Calculated properties

r²SCAN predicts that rhombohedral Ni3CoO6 (No. 148) has a calculated VBM–CBM gap of 0.00 eV.
GW (G₀W₀@r²SCAN) gives orthorhombic CdBeS2 (No. 33) (start: r²SCAN) a calculated VBM–CBM gap of 4.03 eV.
HSE06 predicts that ZnGaON (Pmc21) has a calculated VBM–CBM gap of 1.78 eV.
HSE06 gives monoclinic Ba2NdAlO5 (No. 4) (remark: 4f levels left out) a calculated VBM–CBM gap of 5.37 eV.